HSE06 on r2SCAN geometries predicts that an O atom (of a hydroxyl; neighbours Zn at 2.02 Å (which has 4 O), In at 2.11 Å (6 O); H at 0.973 Å; 0.97 Å from the defect) at interstitial H (charge -1; as a hydroxyl; nearest metals Zn at 2.6 Å, Ga at 2.7 Å, In at 2.7 Å, In at 2.7 Å and Zn at 3.1 Å) in In-Ga-Zn oxide (amorphous, 2:1:1 metal atomic ratio) (remark: such values missed their lab check; a learned potential made the glass; it may ionize in a larger cell; metals trap two of the electrons, and in HSE06 such forms are almost never as stable as charge +1; the sign means little, as η is near 1) has a C_Q (e²qQ/h) of ¹⁷O of 6.47 MHz and an asymmetry ηQ of the quadrupole coupling tensor of 0.93.
HSE06 on r2SCAN geometries predicts that an O atom (bonded to 2 In and 1 Ga; 3.12 Å from the defect) at an O vacancy (charge 0; the missing O was bonded to 1 In and 2 Ga; nearest metals Ga at 1.5 Å, In at 1.6 Å, Ga at 2.6 Å, Ga at 3.3 Å and In at 3.4 Å) in amorphous In-Ga oxide (In:Ga = 1:1) (remark: such values missed their lab check; a learned potential made the glass) has a C_Q (e²qQ/h) of ¹⁷O of 5.15 MHz.
r2SCAN meta-GGA gives an O atom (bonded to 3 In and 1 Ga; 2.40 Å from the defect) at an O vacancy (charge 0; the missing O was bonded to 2 In, 1 Ga and 1 Zn; nearest metals Ga at 1.5 Å, In at 2.1 Å, In at 2.6 Å, Zn at 2.9 Å and Zn at 3.0 Å) in In-Ga-Zn oxide (amorphous, 3:2:1 metal atomic ratio) (remark: such values missed their lab check; a learned potential made the glass) a C_Q (e²qQ/h) of ¹⁷O of -2.26 MHz and an asymmetry ηQ of the quadrupole coupling tensor of 0.47.
r2SCAN meta-GGA gives an O atom (bonded to 2 Ga and 1 Zn; 1.89 Å from the defect) at interstitial H (charge +1; as a hydroxyl; nearest metals Ga at 2.4 Å, In at 2.5 Å, Ga at 2.5 Å, Ga at 2.8 Å and Ga at 3.0 Å) in In-Ga-Zn oxide (amorphous, 2:3:1 metal atomic ratio) (remark: such values missed their lab check; a learned potential made the glass; includes a lasting rearrangement of the glass) a C_Q (e²qQ/h) of ¹⁷O of 4.11 MHz and an asymmetry ηQ of the quadrupole coupling tensor of 0.72.
HSE06 on r2SCAN geometries gives an O atom (bonded to 1 Ga and 3 Zn; 2.93 Å from the defect) at an O vacancy holding two H (charge +2; as one H on metal and a hydroxyl; the missing O was bonded to 1 Ga and 3 Zn; nearest metals Zn at 1.7 Å, Zn at 2.0 Å, Zn at 2.9 Å, Ga at 3.0 Å and Zn at 3.1 Å) in amorphous Ga-Zn oxide (Ga:Zn = 1:2) (remark: such values missed their lab check; a learned potential made the glass; includes a lasting rearrangement of the glass; the sign means little, as η is near 1) a C_Q (e²qQ/h) of ¹⁷O of 3.92 MHz.
r2SCAN meta-GGA gives an O atom (bonded to 4 In at 2.13 to 2.32 Å) in amorphous In₂O₃ (sample 5, generated by quenching, no defect introduced) (remark: such values missed their lab check; a learned potential made the glass) a C_Q (e²qQ/h) of ¹⁷O of -2.51 MHz and an asymmetry ηQ of the quadrupole coupling tensor of 0.52.
HSE06 on r2SCAN geometries gives an O atom (bonded to 4 Zn; 3.78 Å from the defect) (the higher in coupling of 2 such) at interstitial H (charge -1; as a hydroxyl; nearest metals Zn at 2.3 Å, Zn at 2.4 Å, Zn at 2.6 Å, Ga at 2.6 Å and Zn at 2.6 Å) in amorphous Ga-Zn-O with Ga:Zn = 1:5 (remark: such values missed their lab check; a learned potential made the glass; metals trap two of the electrons, and in HSE06 such forms are almost never as stable as charge +1; includes a lasting rearrangement of the glass) a C_Q (e²qQ/h) of ¹⁷O of 2.27 MHz.
r2SCAN meta-GGA gives an O atom (bonded to 1 Ga and 3 Zn at 1.96 to 2.03 Å) in In-Ga-Zn oxide (amorphous, 2:1:3 metal atomic ratio) (sample 3, generated by quenching, no defect introduced) (remark: such values missed their lab check; a learned potential made the glass) a C_Q (e²qQ/h) of ¹⁷O of 1.39 MHz and an asymmetry ηQ of the quadrupole coupling tensor of 0.58.
HSE06 on r2SCAN geometries predicts that an O atom (bonded to 2 Ga and 1 Zn at 1.85 to 1.99 Å) in In-Ga-Zn oxide (amorphous, 1:3:6 metal atomic ratio) (sample 7, generated by quenching, no defect introduced) (remark: such values missed their lab check; a learned potential made the glass) has a C_Q (e²qQ/h) of ¹⁷O of 6.14 MHz.
r2SCAN meta-GGA gives an O atom (bonded to 2 Ga and 1 Zn at 1.79 to 1.97 Å) in In-Ga-Zn oxide (amorphous, 1:4:1 metal atomic ratio) (sample 6, generated by quenching, no defect introduced) (remark: such values missed their lab check; a learned potential made the glass; the sign means little, as η is near 1) a C_Q (e²qQ/h) of ¹⁷O of 3.89 MHz and an asymmetry ηQ of the quadrupole coupling tensor of 0.99.
LAK on r2SCAN geometries gives an O atom (bonded to 3 Ga; 2.59 Å from the defect) at interstitial H (charge -1; as H on metal; nearest metals Ga at 1.6 Å, Ga at 1.7 Å, Ga at 2.8 Å, Ga at 3.0 Å and Ga at 3.1 Å) in amorphous Ga-Zn-O with Ga:Zn = 5:1 (remark: such values missed their lab check; a learned potential made the glass; usually not the lowest form at this charge) a C_Q (e²qQ/h) of ¹⁷O of 4.35 MHz.
LAK on r2SCAN geometries predicts that an O atom (bonded to 1 In and 3 Zn; 3.14 Å from the defect) at an O vacancy (charge 0; the missing O was bonded to 3 In and 1 Zn; nearest metals Zn at 1.6 Å, In at 2.0 Å, In at 2.0 Å, In at 2.9 Å and In at 3.1 Å) in amorphous In-Zn oxide (In:Zn = 1:1) (remark: such values missed their lab check; a learned potential made the glass) has a C_Q (e²qQ/h) of ¹⁷O of -1.36 MHz.
HSE06 on r2SCAN geometries predicts that an O atom (bonded to 4 Zn; 3.61 Å from the defect) at interstitial H (charge -1; as H on metal; nearest metals Zn at 1.7 Å, In at 1.9 Å, Zn at 2.2 Å, Zn at 3.3 Å and Zn at 3.3 Å) in In-Ga-Zn oxide (amorphous, 5:1:6 metal atomic ratio) (remark: such values missed their lab check; a learned potential made the glass; usually not the lowest form at this charge; the sign means little, as η is near 1) has a C_Q (e²qQ/h) of ¹⁷O of 1.43 MHz.
r2SCAN meta-GGA gives an O atom (bonded to 1 In and 2 Ga; 2.34 Å from the defect) at interstitial H (charge +1; as a hydroxyl; nearest metals Ga at 2.4 Å, Ga at 2.5 Å, Ga at 2.6 Å, Ga at 3.0 Å and Ga at 3.4 Å) in amorphous In-Ga oxide (In:Ga = 1:5) (remark: such values missed their lab check; a learned potential made the glass) a C_Q (e²qQ/h) of ¹⁷O of 6.11 MHz and an asymmetry ηQ of the quadrupole coupling tensor of 0.13.
r2SCAN meta-GGA predicts that an O atom (bonded to 2 In and 1 Zn at 1.94 to 2.11 Å) in amorphous phase of InGaZnO₄ (3 K/ps quench) (sample 6, generated by quenching, no defect introduced) (remark: such values missed their lab check; a learned potential made the glass) has a C_Q (e²qQ/h) of ¹⁷O of 5.46 MHz and an asymmetry ηQ of the quadrupole coupling tensor of 0.58.
LAK on r2SCAN geometries gives an O atom (bonded to 1 Ga and 2 Zn; 3.05 Å from the defect) at an O vacancy (charge 0; the missing O was bonded to 1 Ga and 3 Zn; nearest metals Zn at 1.6 Å, Ga at 1.6 Å, Zn at 1.8 Å, Ga at 3.0 Å and Zn at 3.0 Å) in amorphous Ga-Zn-O with Ga:Zn = 1:1 (remark: such values missed their lab check; a learned potential made the glass) a C_Q (e²qQ/h) of ¹⁷O of 3.21 MHz.